Relaxed structures from a DFT study of Os on Ag's site at the 1/2⟨110⟩ edge dislocation in Ag (Fm-3m)

They can include metastable forms and reference structures, such as a clean host or a free molecule. Learned potentials proposed many of the starting structures, and made any amorphous part.

The defect in the dipole's cell (Ag743Os), relaxed in PBEsol with the first 500 atoms held:
744
Lattice="44.7243 0 0 0.0742 28.0606 2.4825 0 0 9.93" pbc="T T T"
Ag 2.851 1.278 0.74
Ag 17.828 1.309 0.727
Ag 5.831 1.37 0.713
Ag 8.823 1.406 0.7
Ag 11.834 1.407 0.698
Ag 14.84 1.382 0.706
Ag 26.768 0.944 0.816
Ag 29.738 0.881 0.825
Ag 32.713 0.858 0.827
Ag 35.686 0.871 0.828
Ag 38.652 0.923 0.821
Ag 41.619 1.02 0.801
Ag 23.794 1.052 0.793
Ag 44.594 1.149 0.772
Ag 20.813 1.187 0.76
Ag 2.205 8.219 0.763
Ag 18.615 8.267 0.823
Ag 4.942 8.344 0.886
Ag 15.89 8.344 0.969
Ag 7.666 8.354 1.034
Ag 10.408 8.318 1.119
Ag 13.159 8.323 1.093
Ag 7.291 3.689 1.427
Ag 10.323 3.689 1.405
Ag 13.361 3.683 1.412
Ag 16.388 3.652 1.448
Ag 22.384 3.413 1.539
Ag 1.283 3.509 1.516
Ag 19.396 3.549 1.497
Ag 4.277 3.631 1.471
Ag 36.99 10.206 1.524
Ag 39.812 10.262 1.542
Ag 28.304 3.215 1.581
Ag 31.247 3.175 1.585
Ag 34.188 3.17 1.587
Ag 37.128 3.201 1.586
Ag 25.353 3.294 1.567
Ag 40.073 3.27 1.574
Ag 43.03 3.377 1.551
Ag 42.62 10.367 1.566
Ag 0.684 10.513 1.605
Ag 39.712 17.345 1.584
Ag 3.462 10.659 1.667
Ag 6.243 10.733 1.748
Ag 17.342 10.686 1.708
Ag 42.49 17.479 1.653
Ag 0.55 17.631 1.697
Ag 3.353 17.748 1.724
Ag 6.171 17.817 1.743
Ag 14.646 17.824 1.748
Ag 9.02 10.729 1.817
Ag 11.79 10.718 1.832
Ag 14.562 10.723 1.789
Ag 8.997 17.844 1.758
Ag 11.822 17.844 1.761
Ag 8.808 5.973 2.09
Ag 11.844 5.965 2.076
Ag 14.892 5.957 2.115
Ag 17.975 5.896 2.209
Ag 5.738 5.956 2.161
Ag 41.464 5.625 2.344
Ag 23.972 5.651 2.331
Ag 44.409 5.737 2.311
Ag 21.005 5.773 2.288
Ag 2.676 5.865 2.253
Ag 29.819 5.511 2.363
Ag 32.726 5.492 2.366
Ag 35.631 5.503 2.367
Ag 38.542 5.545 2.361
Ag 26.904 5.562 2.354
Ag 38.371 12.588 2.378
Ag 41.173 12.672 2.41
Ag 43.964 12.809 2.443
Ag 7.437 27.154 2.445
Ag 10.408 27.176 2.444
Ag 13.383 27.163 2.445
Ag 2.026 12.96 2.481
Ag 4.818 13.067 2.527
Ag 40.976 19.775 2.482
Ag 40.269 26.726 2.541
Ag 43.249 26.849 2.509
Ag 1.503 26.981 2.479
Ag 19.326 27.015 2.471
Ag 4.472 27.089 2.455
Ag 16.354 27.112 2.452
Ag 7.614 13.105 2.576
Ag 10.404 13.104 2.605
Ag 13.193 13.098 2.594
Ag 15.985 13.076 2.55
Ag 43.745 19.926 2.555
Ag 1.839 20.052 2.575
Ag 4.688 20.14 2.578
Ag 7.549 20.188 2.581
Ag 10.413 20.203 2.584
Ag 13.275 20.193 2.583
Ag 34.289 26.625 2.573
Ag 37.287 26.649 2.564
Ag 1.36 1.215 3.238
Ag 4.34 1.331 3.207
Ag 19.32 1.252 3.226
Ag 7.325 1.394 3.187
Ag 10.328 1.41 3.181
Ag 13.339 1.399 3.183
Ag 16.335 1.353 3.197
Ag 34.17 7.833 3.171
Ag 37.033 7.854 3.174
Ag 39.893 7.911 3.177
Ag 42.737 8.008 3.181
Ag 0.821 8.142 3.21
Ag 39.749 14.986 3.238
Ag 28.253 0.907 3.305
Ag 31.225 0.865 3.309
Ag 34.2 0.86 3.31
Ag 37.169 0.891 3.308
Ag 25.282 0.993 3.289
Ag 40.134 0.966 3.295
Ag 22.304 1.118 3.26
Ag 43.105 1.082 3.269
Ag 19.987 8.192 3.252
Ag 3.578 8.291 3.299
Ag 42.539 15.107 3.282
Ag 0.601 15.26 3.319
Ag 17.251 8.322 3.375
Ag 6.304 8.363 3.445
Ag 3.395 15.386 3.351
Ag 6.198 15.457 3.383
Ag 9.004 15.478 3.409
Ag 11.808 15.476 3.415
Ag 14.612 15.46 3.395
Ag 0.195 22.325 3.434
Ag 3.134 22.431 3.405
Ag 6.052 22.502 3.391
Ag 8.961 22.537 3.387
Ag 11.866 22.54 3.388
Ag 14.774 22.515 3.392
Ag 14.527 8.338 3.522
Ag 41.941 22.197 3.485
Ag 9.034 8.334 3.572
Ag 11.785 8.315 3.603
Ag 38.895 22.092 3.571
Ag 5.781 3.67 3.93
Ag 8.806 3.692 3.894
Ag 11.843 3.686 3.887
Ag 14.876 3.675 3.91
Ag 23.871 3.349 4.037
Ag 41.549 3.32 4.047
Ag 44.516 3.442 4.017
Ag 20.892 3.481 4.002
Ag 2.778 3.575 3.977
Ag 17.894 3.609 3.955
Ag 38.402 10.228 4.015
Ag 41.218 10.309 4.035
Ag 26.83 3.249 4.058
Ag 29.776 3.19 4.066
Ag 32.718 3.168 4.068
Ag 35.658 3.181 4.069
Ag 38.599 3.23 4.064
Ag 44.016 10.436 4.065
Ag 2.073 10.59 4.115
Ag 41.101 17.405 4.104
Ag 4.852 10.708 4.189
Ag 15.952 10.715 4.233
Ag 43.88 17.557 4.16
Ag 1.949 17.695 4.195
Ag 4.76 17.789 4.216
Ag 7.584 17.835 4.234
Ag 10.41 17.846 4.244
Ag 13.234 17.837 4.239
Ag 43.327 24.556 4.23
Ag 1.575 24.684 4.197
Ag 4.529 24.784 4.176
Ag 7.472 24.844 4.168
Ag 16.298 24.805 4.175
Ag 10.412 24.866 4.168
Ag 13.353 24.854 4.169
Ag 7.633 10.738 4.27
Ag 10.406 10.721 4.314
Ag 13.175 10.72 4.3
Ag 37.328 24.352 4.319
Ag 40.337 24.427 4.273
Ag 16.433 5.937 4.64
Ag 7.278 5.972 4.6
Ag 10.327 5.968 4.559
Ag 13.363 5.963 4.571
Ag 19.499 5.839 4.736
Ag 4.199 5.92 4.693
Ag 28.363 5.532 4.842
Ag 31.273 5.498 4.847
Ag 34.178 5.494 4.849
Ag 37.086 5.52 4.848
Ag 25.441 5.602 4.827
Ag 40.001 5.581 4.837
Ag 22.495 5.708 4.795
Ag 42.932 5.678 4.812
Ag 1.173 5.801 4.769
Ag 39.773 12.623 4.877
Ag 42.57 12.736 4.909
Ag 0.633 12.886 4.944
Ag 39.609 19.711 4.902
Ag 2.988 27.04 4.948
Ag 5.954 27.127 4.931
Ag 14.869 27.143 4.93
Ag 17.839 27.069 4.942
Ag 8.922 27.17 4.926
Ag 11.896 27.174 4.927
Ag 3.421 13.022 4.986
Ag 6.216 13.094 5.035
Ag 42.354 19.851 5.01
Ag 38.779 26.68 5.037
Ag 41.759 26.784 5.008
Ag 44.739 26.916 4.976
Ag 20.815 26.952 4.968
Ag 9.01 13.107 5.078
Ag 11.798 13.101 5.087
Ag 14.588 13.092 5.058
Ag 0.425 19.994 5.052
Ag 3.261 20.101 5.06
Ag 6.118 20.168 5.062
Ag 8.981 20.199 5.065
Ag 11.844 20.201 5.067
Ag 14.705 20.178 5.064
Ag 35.791 26.632 5.053
Ag 44.594 1.149 5.736
Ag 20.813 1.187 5.725
Ag 2.851 1.278 5.705
Ag 17.828 1.309 5.692
Ag 5.831 1.37 5.678
Ag 8.823 1.406 5.665
Ag 11.834 1.407 5.663
Ag 14.84 1.382 5.671
Ag 35.602 7.84 5.655
Ag 38.464 7.878 5.658
Ag 41.318 7.954 5.66
Ag 44.147 8.07 5.673
Ag 2.206 8.219 5.728
Ag 41.145 15.039 5.744
Ag 26.768 0.944 5.781
Ag 29.738 0.881 5.79
Ag 32.713 0.858 5.792
Ag 35.686 0.87 5.793
Ag 38.651 0.923 5.786
Ag 41.619 1.02 5.766
Ag 23.794 1.052 5.758
Ag 18.615 8.267 5.788
Ag 43.932 15.184 5.784
Ag 1.997 15.329 5.818
Ag 4.796 15.429 5.849
Ag 4.942 8.344 5.851
Ag 15.89 8.344 5.934
Ag 7.601 15.472 5.88
Ag 10.407 15.479 5.898
Ag 13.21 15.471 5.89
Ag 43.437 22.262 5.939
Ag 1.668 22.382 5.9
Ag 4.594 22.471 5.879
Ag 7.507 22.523 5.871
Ag 10.414 22.542 5.87
Ag 13.32 22.531 5.872
Ag 16.231 22.489 5.879
Ag 7.666 8.354 5.999
Ag 40.428 22.137 6.005
Ag 10.408 8.318 6.084
Ag 13.159 8.323 6.058
Ag 4.277 3.631 6.436
Ag 7.291 3.689 6.392
Ag 10.324 3.689 6.37
Ag 13.361 3.683 6.378
Ag 16.388 3.652 6.413
Ag 28.304 3.215 6.546
Ag 25.353 3.294 6.532
Ag 40.073 3.27 6.54
Ag 22.384 3.413 6.504
Ag 43.03 3.377 6.516
Ag 1.283 3.509 6.481
Ag 19.396 3.549 6.462
Ag 36.99 10.206 6.489
Ag 39.812 10.262 6.507
Ag 42.62 10.367 6.531
Ag 39.712 17.345 6.549
Ag 31.247 3.175 6.55
Ag 34.188 3.17 6.552
Ag 37.128 3.201 6.55
Ag 0.684 10.512 6.57
Ag 3.462 10.659 6.632
Ag 42.49 17.479 6.618
Ag 8.942 24.859 6.65
Ag 6.243 10.733 6.713
Ag 17.343 10.687 6.673
Ag 0.55 17.631 6.662
Ag 3.353 17.748 6.689
Ag 6.171 17.817 6.708
Ag 8.997 17.844 6.723
Ag 11.822 17.844 6.725
Ag 14.646 17.824 6.713
Ag 41.834 24.489 6.733
Ag 0.092 24.622 6.695
Ag 3.054 24.738 6.667
Ag 6.001 24.819 6.653
Ag 14.825 24.834 6.654
Ag 17.773 24.765 6.664
Ag 11.883 24.864 6.651
Ag 9.02 10.73 6.781
Ag 11.79 10.718 6.797
Ag 14.563 10.723 6.754
Ag 38.835 24.379 6.779
Ag 11.843 5.965 7.041
Ag 5.738 5.956 7.126
Ag 8.807 5.973 7.055
Ag 14.893 5.957 7.08
Ag 2.676 5.865 7.218
Ag 17.974 5.896 7.174
Ag 29.819 5.511 7.328
Ag 32.726 5.492 7.331
Ag 35.631 5.503 7.332
Ag 38.542 5.546 7.326
Ag 26.904 5.562 7.319
Ag 41.464 5.625 7.309
Ag 23.972 5.651 7.296
Ag 44.409 5.737 7.276
Ag 21.005 5.773 7.252
Ag 38.371 12.589 7.343
Ag 41.173 12.673 7.375
Ag 43.964 12.809 7.408
Ag 2.026 12.96 7.446
Ag 40.976 19.775 7.447
Ag 1.503 26.981 7.444
Ag 19.326 27.015 7.436
Ag 4.472 27.089 7.42
Ag 16.354 27.112 7.416
Ag 7.437 27.154 7.41
Ag 10.408 27.176 7.409
Ag 13.383 27.163 7.411
Ag 4.818 13.067 7.492
Ag 7.614 13.105 7.541
Ag 15.985 13.076 7.515
Ag 43.745 19.926 7.52
Ag 1.839 20.052 7.54
Ag 4.688 20.14 7.543
Ag 7.549 20.188 7.546
Ag 10.413 20.203 7.549
Ag 13.275 20.193 7.548
Ag 34.289 26.625 7.538
Ag 37.287 26.649 7.529
Ag 40.269 26.726 7.506
Ag 43.249 26.849 7.474
Ag 10.404 13.104 7.57
Ag 13.192 13.098 7.559
Ag 10.327 1.41 8.146
Ag 13.339 1.398 8.148
Ag 34.17 7.833 8.136
Ag 37.033 7.854 8.139
Ag 39.893 7.911 8.141
Ag 42.737 8.008 8.146
Ag 22.304 1.118 8.225
Ag 43.105 1.082 8.234
Ag 1.36 1.215 8.203
Ag 4.34 1.331 8.172
Ag 19.32 1.252 8.191
Ag 7.325 1.394 8.152
Ag 16.335 1.353 8.162
Ag 0.821 8.142 8.175
Ag 19.987 8.192 8.217
Ag 39.749 14.986 8.203
Ag 42.539 15.107 8.247
Ag 28.253 0.907 8.27
Ag 31.225 0.865 8.274
Ag 34.2 0.86 8.275
Ag 37.169 0.891 8.273
Ag 25.282 0.993 8.254
Ag 40.134 0.966 8.26
Ag 3.578 8.291 8.264
Ag 17.251 8.322 8.34
Ag 0.601 15.26 8.284
Ag 3.395 15.386 8.316
Ag 6.198 15.457 8.348
Ag 6.304 8.363 8.41
Ag 9.004 15.478 8.374
Ag 11.808 15.476 8.38
Ag 14.612 15.46 8.36
Ag 41.941 22.198 8.45
Ag 0.196 22.325 8.399
Ag 3.134 22.43 8.37
Ag 6.052 22.502 8.356
Ag 8.961 22.537 8.352
Ag 11.866 22.54 8.353
Ag 14.774 22.515 8.357
Ag 9.034 8.333 8.537
Ag 14.527 8.338 8.487
Ag 38.895 22.092 8.536
Ag 11.785 8.315 8.568
Ag 2.778 3.575 8.942
Ag 17.894 3.609 8.92
Ag 5.782 3.67 8.895
Ag 8.805 3.692 8.86
Ag 11.843 3.686 8.852
Ag 14.877 3.675 8.874
Ag 26.83 3.249 9.023
Ag 29.776 3.19 9.031
Ag 32.718 3.168 9.033
Ag 35.658 3.181 9.034
Ag 38.599 3.23 9.029
Ag 23.871 3.349 9.002
Ag 41.55 3.319 9.012
Ag 44.516 3.442 8.982
Ag 20.893 3.481 8.967
Ag 38.402 10.228 8.98
Ag 41.218 10.309 9
Ag 44.016 10.436 9.03
Ag 2.073 10.59 9.08
Ag 41.101 17.405 9.068
Ag 43.88 17.557 9.124
Ag 4.529 24.783 9.141
Ag 7.472 24.844 9.133
Ag 16.298 24.805 9.14
Ag 10.413 24.866 9.133
Ag 13.353 24.854 9.134
Ag 4.852 10.708 9.154
Ag 7.633 10.737 9.235
Ag 15.952 10.715 9.198
Ag 1.949 17.695 9.159
Ag 4.761 17.789 9.18
Ag 7.584 17.835 9.198
Ag 10.41 17.847 9.208
Ag 13.234 17.837 9.203
Ag 40.337 24.427 9.238
Ag 43.327 24.556 9.195
Ag 1.575 24.684 9.162
Ag 10.405 10.721 9.279
Ag 13.175 10.721 9.265
Ag 37.328 24.352 9.284
Ag 10.328 5.968 9.524
Ag 13.363 5.963 9.535
Ag 16.434 5.937 9.606
Ag 7.278 5.973 9.566
Ag 1.173 5.801 9.734
Ag 19.5 5.839 9.701
Ag 4.199 5.92 9.658
Ag 28.363 5.532 9.807
Ag 31.273 5.498 9.812
Ag 34.178 5.494 9.814
Ag 37.086 5.52 9.813
Ag 25.441 5.602 9.792
Ag 40.001 5.581 9.802
Ag 22.495 5.708 9.76
Ag 42.932 5.678 9.777
Ag 39.773 12.623 9.842
Ag 42.57 12.736 9.874
Ag 0.633 12.886 9.909
Ag 39.609 19.711 9.866
Ag 44.739 26.916 9.94
Ag 2.988 27.04 9.912
Ag 20.815 26.952 9.932
Ag 5.954 27.127 9.895
Ag 14.869 27.143 9.894
Ag 17.839 27.069 9.906
Ag 8.921 27.17 9.89
Ag 11.896 27.174 9.892
Ag 3.421 13.022 9.951
Ag 6.216 13.094 10
Ag 9.01 13.106 10.043
Ag 14.588 13.092 10.023
Ag 42.354 19.851 9.974
Ag 0.425 19.994 10.016
Ag 3.261 20.101 10.024
Ag 6.118 20.168 10.026
Ag 8.981 20.199 10.029
Ag 11.844 20.201 10.031
Ag 14.705 20.178 10.028
Ag 35.791 26.632 10.017
Ag 38.779 26.68 10.001
Ag 41.759 26.784 9.972
Ag 11.798 13.101 10.052
Ag 35.602 7.84 10.62
Ag 38.464 7.878 10.623
Ag 41.318 7.954 10.625
Ag 44.147 8.07 10.638
Ag 41.145 15.039 10.708
Ag 43.932 15.184 10.748
Ag 1.997 15.329 10.782
Ag 4.796 15.429 10.813
Ag 7.601 15.472 10.844
Ag 4.595 22.471 10.843
Ag 7.507 22.523 10.835
Ag 10.414 22.542 10.834
Ag 13.32 22.531 10.836
Ag 16.231 22.489 10.843
Ag 10.406 15.479 10.862
Ag 13.21 15.471 10.854
Ag 43.437 22.262 10.903
Ag 1.668 22.382 10.864
Ag 40.428 22.137 10.969
Ag 3.054 24.739 11.631
Ag 6.002 24.819 11.617
Ag 14.825 24.834 11.618
Ag 17.773 24.765 11.628
Ag 8.943 24.859 11.614
Ag 11.883 24.864 11.615
Ag 38.835 24.379 11.743
Ag 41.834 24.489 11.697
Ag 0.092 24.622 11.659
Ag 21.37 8.112 0.733
Ag 28.516 10.226 1.526
Ag 31.34 10.192 1.512
Ag 34.164 10.189 1.512
Ag 25.703 10.295 1.55
Ag 22.903 10.406 1.584
Ag 20.122 10.563 1.635
Ag 25.851 17.372 1.558
Ag 23.067 17.514 1.649
Ag 20.277 17.664 1.697
Ag 17.468 17.768 1.726
Ag 30.027 19.701 2.212
Ag 32.774 19.718 2.153
Ag 35.521 19.693 2.204
Ag 32.76 12.557 2.338
Ag 35.566 12.558 2.349
Ag 38.247 19.675 2.344
Ag 27.154 12.627 2.375
Ag 29.957 12.569 2.351
Ag 24.356 12.708 2.42
Ag 27.304 19.701 2.368
Ag 21.568 12.855 2.458
Ag 18.779 12.996 2.5
Ag 24.58 19.801 2.491
Ag 25.292 26.752 2.535
Ag 22.307 26.883 2.501
Ag 21.808 19.958 2.551
Ag 18.986 20.079 2.572
Ag 16.136 20.154 2.578
Ag 31.276 26.63 2.574
Ag 28.273 26.664 2.562
Ag 31.307 7.837 3.171
Ag 25.596 7.935 3.178
Ag 28.447 7.868 3.172
Ag 22.768 8.043 3.196
Ag 31.373 14.935 3.155
Ag 34.161 14.929 3.154
Ag 36.953 14.933 3.188
Ag 25.789 15.019 3.232
Ag 28.582 14.955 3.18
Ag 23.001 15.148 3.288
Ag 20.212 15.298 3.326
Ag 17.416 15.407 3.361
Ag 20.631 22.356 3.43
Ag 17.692 22.454 3.402
Ag 23.608 22.23 3.475
Ag 26.648 22.114 3.568
Ag 29.725 22.067 3.661
Ag 32.776 22.068 3.681
Ag 35.817 22.061 3.654
Ag 32.767 17.316 3.921
Ag 35.54 17.301 3.949
Ag 29.927 10.206 4
Ag 32.751 10.19 3.993
Ag 35.578 10.193 3.999
Ag 24.301 10.344 4.048
Ag 27.108 10.253 4.018
Ag 27.224 17.331 4.03
Ag 29.993 17.309 3.953
Ag 38.32 17.309 4.024
Ag 21.512 10.485 4.09
Ag 24.456 17.438 4.104
Ag 18.733 10.634 4.151
Ag 21.673 17.594 4.16
Ag 18.874 17.723 4.195
Ag 16.059 17.801 4.221
Ag 22.227 24.589 4.222
Ag 19.252 24.715 4.191
Ag 31.255 24.344 4.347
Ag 34.298 24.344 4.348
Ag 28.225 24.366 4.319
Ag 25.217 24.457 4.268
Ag 31.399 19.713 4.649
Ag 34.151 19.711 4.646
Ag 28.555 12.587 4.845
Ag 31.358 12.561 4.826
Ag 34.162 12.556 4.823
Ag 36.968 12.568 4.846
Ag 28.666 19.678 4.769
Ag 36.886 19.673 4.752
Ag 25.754 12.654 4.882
Ag 22.962 12.778 4.924
Ag 25.948 19.738 4.923
Ag 20.175 12.931 4.96
Ag 17.384 13.046 5.008
Ag 23.199 19.886 5.009
Ag 20.401 20.025 5.047
Ag 26.782 26.702 5.035
Ag 23.798 26.818 5
Ag 17.562 20.122 5.058
Ag 29.772 26.641 5.052
Ag 32.781 26.623 5.056
Ag 29.974 14.941 5.649
Ag 32.765 14.933 5.631
Ag 35.556 14.927 5.65
Ag 32.739 7.833 5.652
Ag 27.019 7.898 5.657
Ag 29.876 7.851 5.653
Ag 24.178 7.985 5.666
Ag 21.371 8.115 5.698
Ag 27.185 14.967 5.684
Ag 38.351 14.951 5.695
Ag 24.396 15.077 5.747
Ag 21.608 15.226 5.788
Ag 18.815 15.36 5.826
Ag 16.014 15.44 5.861
Ag 22.113 22.295 5.933
Ag 19.157 22.41 5.896
Ag 25.116 22.171 6
Ag 28.177 22.065 6.107
Ag 37.352 22.066 6.101
Ag 31.254 22.067 6.158
Ag 34.294 22.064 6.157
Ag 31.379 17.315 6.414
Ag 34.151 17.309 6.409
Ag 28.516 10.227 6.492
Ag 31.338 10.195 6.479
Ag 34.164 10.189 6.477
Ag 25.703 10.295 6.516
Ag 28.599 17.305 6.499
Ag 36.928 17.297 6.466
Ag 22.905 10.41 6.551
Ag 20.122 10.564 6.6
Ag 25.841 17.368 6.575
Ag 23.063 17.518 6.618
Ag 20.275 17.665 6.662
Ag 17.468 17.768 6.691
Ag 23.716 24.525 6.728
Ag 20.736 24.656 6.687
Ag 29.735 24.344 6.819
Ag 32.777 24.344 6.833
Ag 35.816 24.342 6.819
Ag 26.72 24.396 6.778
Ag 32.775 19.717 7.115
Ag 30.035 19.706 7.172
Ag 35.521 19.691 7.171
Ag 27.155 12.623 7.348
Ag 29.951 12.582 7.319
Ag 32.759 12.558 7.303
Ag 35.564 12.559 7.315
Ag 27.306 19.654 7.346
Ag 38.248 19.675 7.31
Ag 24.362 12.721 7.388
Ag 21.57 12.855 7.423
Ag 24.572 19.818 7.448
Ag 18.781 12.998 7.466
Ag 21.805 19.961 7.519
Ag 18.985 20.079 7.537
Ag 16.135 20.155 7.544
Ag 31.274 26.627 7.538
Ag 28.275 26.662 7.528
Ag 25.292 26.751 7.502
Ag 22.305 26.886 7.467
Ag 31.307 7.838 8.136
Ag 25.596 7.936 8.143
Ag 28.446 7.87 8.138
Ag 31.367 14.937 8.12
Ag 34.158 14.929 8.117
Ag 22.769 8.044 8.161
Ag 36.952 14.933 8.154
Ag 25.8 15.045 8.21
Ag 28.57 14.981 8.161
Ag 23.004 15.148 8.253
Ag 20.216 15.299 8.29
Ag 17.417 15.408 8.326
Ag 23.603 22.234 8.445
Ag 20.627 22.358 8.393
Ag 17.691 22.454 8.368
Ag 26.649 22.095 8.532
Ag 29.732 22.063 8.629
Ag 32.771 22.066 8.644
Ag 35.816 22.06 8.62
Ag 29.982 17.31 8.921
Ag 32.764 17.315 8.886
Ag 35.54 17.3 8.914
Ag 29.926 10.209 8.965
Ag 32.752 10.188 8.957
Ag 35.578 10.193 8.964
Ag 24.302 10.348 9.013
Ag 27.108 10.257 8.985
Os 27.225 17.331 8.993
Ag 38.322 17.309 8.99
Ag 21.511 10.483 9.055
Ag 18.733 10.634 9.116
Ag 24.467 17.434 9.065
Ag 21.676 17.594 9.124
Ag 18.873 17.723 9.161
Ag 16.057 17.802 9.185
Ag 25.221 24.447 9.233
Ag 22.223 24.592 9.189
Ag 19.251 24.716 9.157
Ag 31.258 24.349 9.312
Ag 34.296 24.342 9.311
Ag 28.224 24.36 9.282
Ag 31.394 19.715 9.615
Ag 34.146 19.708 9.612
Ag 28.657 19.654 9.727
Ag 36.884 19.672 9.716
Ag 28.555 12.595 9.813
Ag 31.36 12.56 9.788
Ag 34.164 12.554 9.789
Ag 36.969 12.567 9.809
Ag 25.756 12.666 9.848
Ag 22.96 12.776 9.885
Ag 20.174 12.93 9.927
Ag 25.955 19.699 9.869
Ag 17.383 13.045 9.971
Ag 23.208 19.886 9.975
Ag 20.405 20.024 10.013
Ag 17.565 20.122 10.023
Ag 29.771 26.64 10.016
Ag 32.783 26.626 10.021
Ag 26.782 26.699 9.999
Ag 23.8 26.814 9.964
Ag 32.739 7.831 10.617
Ag 27.019 7.899 10.622
Ag 29.876 7.851 10.618
Ag 24.178 7.985 10.631
Ag 29.987 14.932 10.621
Ag 32.769 14.932 10.594
Ag 35.557 14.927 10.614
Ag 27.188 15.008 10.639
Ag 38.352 14.95 10.66
Ag 24.386 15.067 10.717
Ag 21.606 15.226 10.754
Ag 16.014 15.44 10.826
Ag 18.816 15.36 10.79
Ag 22.11 22.294 10.897
Ag 19.158 22.409 10.861
Ag 25.123 22.146 10.957
Ag 28.205 22.073 11.064
Ag 31.254 22.066 11.125
Ag 34.291 22.063 11.12
Ag 37.353 22.066 11.066
Ag 28.607 17.32 11.41
Ag 31.382 17.314 11.376
Ag 34.153 17.31 11.376
Ag 36.928 17.296 11.43
Ag 26.72 24.391 11.74
Ag 23.722 24.518 11.688
Ag 20.736 24.655 11.653
Ag 32.776 24.344 11.798
Ag 35.815 24.342 11.783
Ag 29.74 24.353 11.786
